First-principles data

1. tetragonal Ge2 Pd1 Ti2(100) surface (P4/mbm), t$_{film}$ = 12.8 Å: GGA-PBEsol surface energy 1.95 J/m2
2. cubic Pd1 Pt7 (Fm$\bar{3}$m), gold dopant on a platinum site (Au$_{\mathrm{Pt}}$) (next to 12 Pt), 1 out of 28: r2SCAN meta-GGA cell length a 7.879 Å, avg. dopant–NN distance (12 neighbors) 2.803 Å, ΔV/V (per-atom volumes) 0.455 %